crystal, case, theory, remark, core-level In 3d5/2 binding-energy shift (relative to In bonded to 3 N in gaseous In(NMe2)3) [eV], initial-state part of the In 3d5/2 shift (relative to In bonded to 3 N in gaseous In(NMe2)3) [eV], final-state (screening) part of the In 3d5/2 shift (relative to In bonded to 3 N in gaseous In(NMe2)3) [eV]
amorphous InGaZnO4 with a surface OH density of 6.9 nm⁻², "In atom (in C2H7InNO; bonded to O and N, and to 2 O of the surface) of the adsorbed product of the step O-In(NMe2)2* + H2O → O-In(NMe2)(OH)* + HNMe2 (earlier: In(NMe2)3 monomer binds at O-H and loses NMe2 as HNMe2), coverage 0.86 per nm²", r2SCAN ΔSCF on r2SCAN+rVV10 geometries, "not checked against measurements; one small patch, and a learned potential made the glass; the surface is metastable, as it has a lower form; the product may have lower forms", -0.21, 0.46, -0.67